Simulation summary

transformation of surface-bound Mo(NH3)(OH) into surface-bound Mo(H2O)(NH2) on the Mo/N-terminated (001) facet of β-phase Mo2N by optB88-vdW//rev-vdW-DF2 (remark: the same calculation in rev-vdW-DF2 missed its lab check; only an estimate, as no saddle converged; further bonds break past the saddle) -> forward activation barrier from the adsorbed reactant 1.25 eV
SiO2 (amorphous, F coverage 4.1 nm⁻²), etch step (*O)2SiF2 + CF2(g) → (*O)SiF2-CF2-*O (CF2 inserting into the Si-O back bond), initial bond lengths of one Si at the site: Si–F 1.56, 1.58 Å and Si–O 1.60, 1.61 Å, 1.61 Å bond cleaved, 1.45 nm² cell by r2SCAN+rVV10 (remark: one patch of a glass that a learned potential made; one site of one small amorphous model; the surface is metastable, as it has a lower form; charges from the smooth valence density) -> total Bader charge Q of the gas-derived atoms in the TS structure -0.19 e, combined Bader charge of the atoms originally in the gas phase, with the products still adsorbed -0.12 e
wurtzite-structure Ga0.75Sc0.25N with 16.7% of its cation sites occupied by Al, no applied stress, one SQS realization with cell contents Ga28Sc12Al8N48 by r2SCAN+rVV10 -> volumetric mass density 4.943 g/cc, effective polar-mode frequency perpendicular to the c-axis 561 cm^-1, effective polar phonon frequency along c 488 cm^-1
MnP-type NiSi (110) twin boundary with S in place of Si, with 2.94 solute atoms per square nanometre by r2SCAN + Landauer transport (remark: this method missed its lab check on pure metals' clean boundaries; may not be converged) -> excess specific resistance relative to the clean boundary 0.46 fΩ m², area-normalized resistance 1.63 fΩ m², average reflection probability R 49.6 %, areal Landauer conductance 0.3046 ×10¹⁵ S/m²
bare a-InGaZnO4, surface Zn atom (bonded to 3 O, and to O of the adsorbate; 1.8 Å below the adsorbate-free surface's top heavy atom) beside intact adsorbed dicobalt hexacarbonyl tert-butylacetylene, adsorbed at an areal density of 0.86/nm² by PBEsol ΔSCF on r2SCAN+rVV10 geometries (remark: its lab check passed, but had no case like this; one small patch, and a learned potential made the glass) -> ΔBE(Zn 2p3/2) vs. the substrate peak 0.59 eV
Si at a Σ = 7 (0001) twist boundary in hcp Ru, X_Ru substitutional at the GB, distance to GB plane 1.1 Å, one X atom per 1.33 nm² by DFT-r2SCAN (remark: this method missed its lab check) -> solute binding energy relative to a substitutional site in bulk Ru, negative if bound -0.37 eV
Ru/Ir(2 ML)/Rh(111) (single adatom, pseudomorphic film) by DFT-PBEsol (remark: the same calculation in r2SCAN+rVV10 missed its lab check on metal adatoms; functionals disagree on its spin; the added element's arrangement is assumed) -> E_ads (vs. isolated atom, negative = bound) -5.704 eV
polar orthorhombic HfO2 (space group Pca2_1) with 6.25% of the cations replaced by Nb and 3.12% of the anions replaced by N, no applied stress, one SQS realization with cell contents Hf30Nb2O62N2 by DFT-PBEsol -> mean static dielectric constant at fixed strain 23.6, static dielectric constant along the long a axis at fixed strain 20.6, strain-clamped static dielectric constant εbb 26.1, εcc(0) at fixed strain, c being the polar axis 24.2
C on the Se sublattice in 2D Janus MoSSe (2H, free-standing monolayer) by dielectric-dependent range-separated hybrid r2SCAN (remark: a charge is only barely stable; such values missed their lab check) -> (+/0) charge transition level above the VBM 0.08 eV, (+/0) charge transition level below the CBM 2.51 eV, vacuum-aligned ε(+1/0) -6.25 eV
fluorinated β-Ga2O3 (010) surface with an F coverage of 11.6 nm⁻², top Ga atom (originally bonded to 3 F and 2 O) carrying 2 NMe2 (the surface has 2 F fewer), 1.37 nm² slab cell by r2SCAN+rVV10 (remark: a state may be metastable; the surface is metastable, as it has a lower form) -> QTAIM charge of the Ga atom 1.88 e, total Bader charge of the ligands -0.79 e, displacement of the Ga atom away from the surface 0.17 angstrom, shortest Ga-surface bond distance, d_min 1.88 angstrom, Nb(Ga–surface), remaining 3
layered hexagonal (held flat) GaN with Gd on 50% of the cation sites, stress-free, one quasi-random Ga24Gd24N48 cell by r2SCAN+rVV10 (remark: not checked against measurements) -> energy relative to the wurtzite phase 171.2 meV per formula unit
rutile (001) TiO2/SnO2 SL, 1 and 1 cation planes in turn, stress-free, space group Cmm2 by r2SCAN+rVV10 (remark: not checked against measurements) -> O contribution to the valence band maximum 1, Ti-projected weight of the conduction band edge 0.73, Sn-projected weight of the conduction band edge 0.14, O-projected weight of the conduction band edge 0.13
one N atom replacing one O atom in amorphous In-Ga oxide (In:Ga atomic ratio 3:1), site: O, original coordination: 2 Ga (1.84, 1.88 Å) + 1 In (2.18 Å), Fermi level: CBM, reference states: ½N2 and ½O2 by HSE06 (relaxed in HSE06) (remark: a learned potential made the glass; not checked against measurements, and a related check on crystals missed; one site in one model) -> defect formation energy E^f[X^q] for q = +1 5.10 eV, defect formation energy E^f[X^q] for q = 0 4.78 eV, defect formation energy E^f[X^q] for q = -1 4.15 eV
amorphous HfO2 with 6.7 OH per nm², reaction [C4H10O3P]H* + Hf(OtBu)4 → [C4H10O3P]Hf(OtBu)3* + tBuOH (Hf(OtBu)4 = tetrakis(tert-butoxo)hafnium) at a full inhibitor layer of butylphosphonic acid (bound by BuPO3H2 + OH* → PC4H10O3* + H2O; 3.3 per nm²), 1.19 nm² cell, gas at 10 Pa by transition-state theory on rev-vdW-DF2//r2SCAN+rVV10 (remark: not checked against measurements; crowded by its periodic images; one patch of a glass that a learned potential made; with estimated vibrations) -> Ea(from adsorbed state, 250 °C) in the Arrhenius rate law 1.59 eV, log10[k(250 °C)/s⁻¹] for the adsorbed precursor state reacting -5.0
gaseous InBr3(thf), name: tribromo(tetrahydrofuran)indium by ωB97M-V without VV10//ωB97X-D3(BJ) (remark: not checked against measurements) -> rotationally averaged electronic polarisability in the static limit 22.4 Å³
hexagonal silicon carbide (SiC) [P6_3mc], 4H structure, compressive strain applied along [2-1-10], other strain components free to relax by DFT-r2SCAN (remark: past the first instability in r2SCAN) -> compressive Cauchy stress at a compressive strain of 18% 145.2 GPa, compressive Cauchy stress at a compressive strain of 20% 151.3 GPa, compressive Cauchy stress at a compressive strain of 21% 148.5 GPa, compressive Cauchy stress at a compressive strain of 22% 137.7 GPa
decomposition of surface-bound CH2OH to surface-bound CH2 and OH on aluminum-terminated Al3Ta(110) by rev-vdW-DF2 (remark: this method missed its lab check) -> forward activation barrier from the adsorbed reactant 0.74 eV
fcc Cu bicrystal with an asymmetric 52.2° Σ75 boundary (3 -4 0)∥(2 -11 10) and interstitial C at the boundary, 70 sites prescreened with a machine-learned potential, this one at rank 1 from the most stable, 1.04 solute atoms per square nanometre by DFT-PBEsol (remark: not checked against measurements) -> energy of segregation from the most favorable bulk Cu site (negative for exothermic segregation) -1.06 eV
gaseous CH2NMe2, name: dimethylaminomethyl radical by ωB97M-V//ωB97X-D3(BJ) (remark: the ion is at best metastable) -> weight of C-centered 2p orbitals in the relaxed anion's excess-electron orbital 64 %, weight of N-centered 2p orbitals in the relaxed anion's excess-electron orbital 14 %, weight of C-centered 2s orbitals in the relaxed anion's excess-electron orbital 8 %, weight of H-centered 1s orbitals in the relaxed anion's excess-electron orbital 5 %, added-electron orbital character not attributable to occupied free-atom shells (geometry-optimized anion) 7 %, r_rms (added-electron orbital, anion at its optimized geometry) 1.8 angstrom
gas-phase dissociative electron attachment e⁻ + GeH2(OMe)2 → GeH2(OMe) + OCH3⁻ by ωB97M-V//ωB97X-D3(BJ) (remark: not checked against measurements) -> thermochemical threshold at 0 K 2.35 eV
the aqueous conversion of [Ga(C3H10N2)(H2O)4]³⁺ (octahedral, singlet, ligand bound by 2 amine N) to [Ga(C3H11N2)(OH)(H2O)4]³⁺ (octahedral, singlet, ligand bound by 1 amine N, protonated at amine N), balanced by liquid water; ligand, in any protonation state: 1,3-diaminopropane by r2SCAN-D4/SMD//B3LYP-D4 with no outer waters (remark: not checked against measurements) -> standard-state Gibbs free energy change (25 °C) 2.3 kJ/mol
Re_W defect in a free-standing 2H-WSe2 monolayer by rev-vdW-DF2 (remark: such values missed their lab check) -> (+/0) charge transition level above the VBM 0.96 eV, (+/0) charge transition level below the CBM 0.63 eV, vacuum-aligned ε(+1/0) -4.35 eV, (0/-) charge transition level above the VBM 1.61 eV, (0/-) charge transition level below the CBM -0.01 eV, vacuum-aligned ε(0/-1) -3.70 eV
beta-silicon nitride, point defect Mn_i, at the lowest point of the migration energy curve by DFT-HSE06 (remark: the supercell may bias an open shell's anisotropy; not checked against measurements) -> P_min (q = 0), lowest principal value of the elastic dipole tensor Pij (P > 0 for expansion) 0.3 eV, second-largest principal component of the elastic dipole tensor for charge state 0 (positive if the defect expands the lattice) 0.3 eV, largest principal value of the elastic dipole tensor in charge state 0 (positive for lattice expansion) 11.3 eV
bare CoSi2(111), ending in a Si-Co-Si trilayer, C atom (in CO; bonded to O, and to Co of the surface) of reacted COS (split into CO (on Co) and S (on Co and Si)), coverage 0.91 per nm² by PBEsol ΔSCF on r2SCAN+rVV10 geometries (remark: its lab check passed, but had no case like this; other products may be lower) -> C 1s core-level binding energy (CLBE, Fermi-level reference, aligned to one measured peak) 286.07 eV
amorphous oxide with a metal composition of In:Ga:Zn = 3:1:2, O atom (neighbours Zn at 1.91 Å (which has 4 O), Zn at 1.92 Å (4 O), In at 2.07 Å (5 O)), quenched structure 5, no defects by DFT-r2SCAN (remark: not checked against measurements; a learned potential made the glass) -> initial-state O 1s core-level binding energy shift relative to the O average in the defect-free film -0.33 eV
bare Mo(110) slab, reaction [S]* + MoO2Cl2 → Cl* + [S]MoO2Cl* at a full inhibitor layer of hexanethiol (bound by HexSH → C6H13* + S* + ½ H2; 2.6 per nm²), in-plane cell area 1.54 nm², pressure of the gas 10 Pa by transition-state theory on rev-vdW-DF2//r2SCAN+rVV10 (remark: not checked against measurements; from a constrained structure, not a true saddle; the product can fall back, so it assumes a further step that takes 1 s; with estimated vibrations) -> log10 of net reaction events per site per second at 250 °C, disregarding competing reactions -2.6, log10 of net reaction events per site per second at 400 °C, disregarding competing reactions -2.1, log10 of net reaction events per site per second at 550 °C, disregarding competing reactions -3.4
Mo_2 cluster on Si(111):H with each top-layer Si atom bonded to one H, lowest-energy configuration found, surface reaction allowed by r2SCAN+rVV10 (remark: it reacts with the surface, and a lower structure may well be missing) -> shortest intracluster Mo–Mo distance 2.16 angstrom, shortest distance to a surface H atom 1.73 angstrom, Bader net charge on the supported cluster (positive = electron-deficient) 1.37 e, net Hirshfeld spin moment of the cluster 0.0 μB, adhesion energy relative to the free cluster frozen in its supported geometry (positive = bound) 3.65 eV
CoAl [Pm-3m], S trapped at a vacancy of Co, S next to 8 Al and 6 Co, including the vacancy's formation, S taken from S2 gas, removed Co referred to the pure element by RPBE on rescaled r2SCAN geometries (remark: not checked against measurements; run without spin, though r2SCAN would give the crystal moments) -> solution energy without ZPE correction 2.58 eV, dissolution energy with r2SCAN zero-point correction 2.60 eV
amorphous oxide with a metal composition of In:Ga:Zn = 2:1:1, In atom (bonded to 5 O at 2.06 to 2.35 Å), quenched structure 4, no defects by r2SCAN with semicore states (remark: such values missed their lab check, which had only other elements; a learned potential made the glass) -> C_Q(¹¹⁵In) -316 MHz
hydroxylated monoclinic ZrO2(-111) with 4.5×10¹⁴ cm⁻² bridging OH groups, reaction O-H* + Ti(NMe2)4 → O-Ti(NMe2)3* + HNMe2 (first ligand exchange), in-plane supercell area 1.33 nm² by HSE06-D3(BJ)//r2SCAN+rVV10 (remark: r2SCAN+rVV10 missed its lab check on barriers) -> barrier height referenced to the adsorbed state 0.22 eV, ETS − E(separated reactants) -1.75 eV, reverse barrier from the adsorbed products 0.27 eV, overall activation energy, largest rise from any state to a later one, with desorption included 0.22 eV
P42/nmc-phase ZrO2 whose cation sites are 3.12% Mg and whose O sites are 1.56% vacant, the vacancies compensating the dopant, lattice-matched to the polar phase's (111) plane under +1% biaxial strain, own minimum-energy orientation, cation disorder from a single Zr31MgO63 SQS by HSE06 on r2SCAN+rVV10 geometries (remark: not checked against measurements) -> E_HOMO − E_HOMO(polar Pca2_1 film), anion-aligned -0.15 eV, conduction-band-minimum shift from the polar Pca21 film's value, anion-aligned 0.32 eV
gas-phase reaction SbH2(NHtBu) → SbH + tBuNH2 by ωB97M(2)//PBE0-D3(BJ) (remark: not checked against measurements; the products need a change of spin) -> ΔH‡_298K for a single step 175.6 kJ/mol